Simulation summary

WC gives the (100) surface of SrNiGe2 (Cmmm) (10.3 Å film) (remark: doubtful: it includes the strain energy of another functional's geometry) a surface energy per unit area of 1.1 J/m2.
vdW-DF3-opt1 predicts that a Sc2Ag2Al(110) slab (Cmmm) (12.6 Å thin film) has an electron work function of 3.5 eV.
HSE12 predicts that an Y5ScAl4(110) slab (P4/mmm) (10.1 Å thin film) has an electron work function of 3.4 eV.
HSE06 gives Sr3CaPd4Cu2Ge6 (Cm) a V/N of 21 Å³ per atom.
HSE06 predicts that the (101) surface of BaAl2Te4 (P4/nbm) (7.8 Å film) has a mean NN distance of 2.673 Å, a height difference between the highest and lowest nuclei in the film of 7.149 Å and a shortest nearest-neighbor distance of 2.441 Å.
r2SCAN+rVV10 gives Rb2ReFCl5 (I4mm) a largest single-site spin moment (m_max) of 1.623 μ_B.
When LaAlO3 (R-3c) is measured, the formation enthalpy is -3588 kJ/mol for La2Al2O6 (298 K). r²SCAN predicts that rhombohedral LAO has an enthalpy of formation of -3.7 eV/atom.
PET-OMat-S (machine-learned potential) gives the (10-10) surface of Cu2FeAlO4 (P-3m1) (12.2 Å film) a surface energy per unit area of 0.8 J/m2.
r2SCAN-L predicts that Pt2AuPd5 (I4/mmm) has a density of states within about 0.4 eV of the Fermi energy of 1.486 states/eV per atom.
GGA-PBEsol gives PtAgCu2 (P4/mmm) a bulk modulus B of 174 GPa.
r²SCAN gives Ni6In2N (Fm-3m) a density of states within about 0.4 eV of the Fermi energy of 0.583 states/eV per atom.
HSE06 predicts that the neutral v_Ni defect in NbIrNi4 (F-43m) (supercell size: 24 atoms, reference: pure elements) (remark: doubtful: it includes the strain energy of another functional's geometry) has a defect formation energy of -1.5 eV.
GGA-PBEsol gives Ge substituting for Sn (4-fold site) in SrMg2Sn2 (Cmme) (1 in 12) a density of states within about 0.4 eV of the Fermi energy of 0.229 states/eV per atom.
GGA-PBEsol gives RuCoNi2Al4 (P4/mmm) a density of states within about 0.4 eV of the Fermi energy of 0.410 states/eV per atom, a spin polarisation of the electronic states near the Fermi level of -2.25 % and a largest single-site spin moment (m_max) of 0.532 μ_B.
PET-OMat-S (machine-learned potential) gives a Co5NiCu(11-20) slab (R3m) (6.1 Å thin film) a surface energy per unit area of 2.4 J/m2.
r2SCAN+rVV10 gives a TiIrO4(110) slab (I41md) (4.6 Å thin film) (remark: doubtful: it includes the strain energy of another functional's geometry) a surface energy per unit area of 1.8 J/m2.
HLE16 predicts that a sheet of silver tricyanomethanide (AgC4N3) (Ima2) (2-layer) has a hole effective mass (harmonic mean over directions) of 6.017 m_0.
r2SCAN+D3(BJ) gives Pt4S3Se4Te (P1) a cell parameter a of 3.694 Å, a b-axis length of 6.393 Å and a length of lattice vector c of 11.19 Å.
r²SCAN gives the Pd_Pt defect in L12-ordered Fe3Pt (on 1 of 8 sublattice sites) a density of states within about 0.4 eV of the Fermi energy of 0.851 states/eV per atom, a spin polarisation of the electronic states near the Fermi level of -75.33 %, a total spin magnetic moment of the cell of 74.6 μ_B and a largest single-site spin moment (m_max) of 3.093 μ_B.
HISS gives a Zr2RuZn(110) slab (P4/mmm) (9.2 Å thin film) a density of states within about 0.2 eV of the Fermi energy of 0.440 states/eV per atom.
r²SCAN gives Hf4PtCu (P2/m) a V/N of 19 Å³ per atom.
MACE-MPA-0 (machine-learned potential) gives Co2In3AgCu4 (Amm2) an enthalpy of formation of 0.2 eV/atom.
GGA-PBEsol gives a (101)-oriented surface of manganese mononitride (MnN) (I4/m) (8.3 Å thin film) a mean NN distance of 1.772 Å, a height difference between the highest and lowest nuclei in the film of 7.204 Å and a shortest nearest-neighbor distance of 1.737 Å.
PBEsol0 predicts that the Al_In defect in In2SbBi (P-4m2) (on 1 of 16 sublattice sites) has a theoretical largest energy gap near the Fermi level of 0.876 eV and a theoretical energy separation between the highest filled and lowest empty states of 0.876 eV.